Compound & Case & Theory & Remark & Result \\
\hline
amorphous SiO2 with 4.1 OH per nm² & Si2Cl6 adsorbed, 1.45 nm² cell, gas at 10 Pa & transition-state theory on optB88-vdW//r2SCAN+rVV10 & not checked against measurements; one patch of a glass that a learned potential made; the slab has a lower form & log10(equilibrium coverage) of the molecularly adsorbed species at 250 °C, as a fraction of sites and with reactions neglected -4.1 \\
amorphous Si$_{3}$N$_{4}$ surface with 4.3 NH$_{2}$ nm⁻² and 4.3 NH nm⁻² & WCl5 adsorbed on a full inhibitor layer of acetic acid (bound by AcOH + NH2* → C2H3O2* + NH3; 4.3 per nm²), less one molecule per cell,, A = 1.16 nm², P = 10 Pa & transition-state theory on rev-vdW-DF2//r2SCAN+rVV10 & not checked against measurements; one patch of a glass that a learned potential made; the slab has a lower form; with estimated vibrations & log10(equilibrium coverage) of the molecularly adsorbed species at 400 °C, as a fraction of sites and with reactions neglected -5.8 \\
bare W(110) & MoOCl4 adsorbed on a full inhibitor layer of butanal (bound by butanal → C4H7O* + ½ H2; 4.0 per nm²), less one molecule per cell,, 1.48 nm² cell, gas at 10 Pa & transition-state theory on optB88-vdW//r2SCAN+rVV10 & not checked against measurements; with estimated vibrations & log10(equilibrium coverage) of the molecularly adsorbed species at 400 °C, as a fraction of sites and with reactions neglected 0.0 \\
bare Ru(0001) slab & methoxo(methyl)bis(methylcyclopentadienyl)hafnium adsorbed on a full inhibitor layer of acetylacetone (enol) (bound by Hacac → C5H7O2* + ½ H2; 2.5 per nm²), A = 1.57 nm², P = 10 Pa & transition-state theory on rev-vdW-DF2//r2SCAN+rVV10 & not checked against measurements; with estimated vibrations & log10(equilibrium coverage) of the molecularly adsorbed species at 250 °C, as a fraction of sites and with reactions neglected -7.5 \\